Computed values

Formula, Symmetry, System, Functional, Remark, ω_max(Γ) [cm-1], experimental value
rock-salt hafnium carbide, -, "uniaxial ε_[001] = +1.5%, ε_⊥ = 0", PBEsol, without LO-TO splitting, 457, -
In₂Al₃P₂As₃, "R3m, No. 160", external pressure of 8 GPa, GFN1-xTB (tight binding), without LO-TO splitting, 488, -
CdZnSeTe, "P3m1, No. 156", -, PBE, without LO-TO splitting, 191, -
rock-salt lead selenide, "Fm3̄m, No. 225", -, LDA, "doubtful: differences from other cells or methods may come from unequal k-meshes, smearings or other settings; without LO-TO splitting", 62, "zone-centre TO phonon 44 cm⁻¹ (NaCl type, 77 K)"
Sn₄S₅Se₃, "R3m, No. 160", -, MACE-MPA-0 (machine-learned potential), without LO-TO splitting, 298, -
ZrS2, -, "sheet, -1.5% uniaxial strain along a shortest lattice vector", WC, without LO-TO splitting, 349, -
CrMo₂CN₂, "Imm2, No. 44", -, MACE-MPA-0 (machine-learned potential), without LO-TO splitting, 533, -
TiSSe, -, "sheet, +2% biaxial strain in its plane", PBEsol, without LO-TO splitting, 354, -